Calculated properties

r2SCAN+rVV10 predicts that PtF5 (P21/c) has a states at the Fermi level per eV per atom of its element (Pt 5d) of 1.10 and a states at the Fermi level per eV per atom of its element (F 2p) of 0.32.

r2SCAN gives ordered ScTe₀.₂₅Se₀.₇₅ (Pmmm) a states at the Fermi level per eV per atom of its element (Sc 3d) of 1.07, a states at the Fermi level per eV per atom of its element (Te 5s) of 0.006, a states at the Fermi level per eV per atom of its element (Te 5p) of 0.064 and a states at the Fermi level per eV per atom of its element (Se 4p) of 0.064.

r2SCAN predicts that AlAuMg (P-62m) has a states at the Fermi level per eV per atom of its element (Au 5d) of 0.085 and a states at the Fermi level per eV per atom of its element (Al 3p) of 0.54.

r2SCAN+rVV10 predicts that MgYbBaAs₂ (Cmc2₁) has a states at the Fermi level per eV per atom of its element (Ba 5d) of 0.015, a states at the Fermi level per eV per atom of its element (Yb 5d) of 0.010, a states at the Fermi level per eV per atom of its element (Yb 4f) of 1.43, a states at the Fermi level per eV per atom of its element (As 4s) of 0.00 and a states at the Fermi level per eV per atom of its element (As 4p) of 0.009.

r2SCAN gives PdAu2O4 (P4/ncc) a states at the Fermi level per eV per atom of its element (Pd 4d) of 0.29, a states at the Fermi level per eV per atom of its element (Au 5d) of 0.065 and a states at the Fermi level per eV per atom of its element (O 2p) of 0.046.

r2SCAN+rVV10 predicts that SrAt₃ (P2₁/m) has a states at the Fermi level per eV per atom of its element (Sr 4d) of 0.008 and a states at the Fermi level per eV per atom of its element (At 6p) of 0.14.

r2SCAN predicts that Sr3YIn4 (P4/mmm) has a states at the Fermi level per eV per atom of its element (Sr 4d) of 0.40, a states at the Fermi level per eV per atom of its element (Y 4d) of 0.89, a states at the Fermi level per eV per atom of its element (In 5s) of 0.043 and a states at the Fermi level per eV per atom of its element (In 5p) of 0.50.

r2SCAN predicts that LaY2MgO (P4/mmm) has a states at the Fermi level per eV per atom of its element (La 5d) of 0.99, a states at the Fermi level per eV per atom of its element (La 4f) of 0.088, a states at the Fermi level per eV per atom of its element (Y 4d) of 0.93 and a states at the Fermi level per eV per atom of its element (O 2p) of 0.042.

r2SCAN predicts that AlNi₅Y (Pnma) has a states at the Fermi level per eV per atom of its element (Y 4d) of 0.27, a states at the Fermi level per eV per atom of its element (Ni 3d) of 0.74 and a states at the Fermi level per eV per atom of its element (Al 3p) of 0.20.

r2SCAN predicts that Ca3Pt2Si4 (C2/m) has a states at the Fermi level per eV per atom of its element (Ca 3d) of 0.34, a states at the Fermi level per eV per atom of its element (Pt 5d) of 0.21 and a states at the Fermi level per eV per atom of its element (Si 3p) of 0.37.

r2SCAN predicts that Sr3Ga3Al2 (Cmcm) has a states at the Fermi level per eV per atom of its element (Sr 4d) of 0.27, a states at the Fermi level per eV per atom of its element (Ga 4s) of 0.025, a states at the Fermi level per eV per atom of its element (Ga 4p) of 0.34 and a states at the Fermi level per eV per atom of its element (Al 3p) of 0.18.

r2SCAN predicts that CuScSi (Pnma) has a states at the Fermi level per eV per atom of its element (Sc 3d) of 0.57, a states at the Fermi level per eV per atom of its element (Cu 3d) of 0.071 and a states at the Fermi level per eV per atom of its element (Si 3p) of 0.13.

r2SCAN gives AuHfSc (P4mm) a states at the Fermi level per eV per atom of its element (Sc 3d) of 0.87, a states at the Fermi level per eV per atom of its element (Hf 5d) of 0.70 and a states at the Fermi level per eV per atom of its element (Au 5d) of 0.088.

r2SCAN gives Ag₂Ca₄Ge (R-3m) a states at the Fermi level per eV per atom of its element (Ca 3d) of 0.26, a states at the Fermi level per eV per atom of its element (Ag 4d) of 0.015, a states at the Fermi level per eV per atom of its element (Ge 4s) of 0.027 and a states at the Fermi level per eV per atom of its element (Ge 4p) of 0.14.

r2SCAN gives GaCa₂ (Pnma) a states at the Fermi level per eV per atom of its element (Ca 3d) of 0.47, a states at the Fermi level per eV per atom of its element (Ga 4s) of 0.006 and a states at the Fermi level per eV per atom of its element (Ga 4p) of 1.18.

r2SCAN gives Mn₂CaB₆ (Immm) a states at the Fermi level per eV per atom of its element (Ca 3d) of 0.12, a states at the Fermi level per eV per atom of its element (Mn 3d) of 0.56 and a states at the Fermi level per eV per atom of its element (B 2p) of 0.12.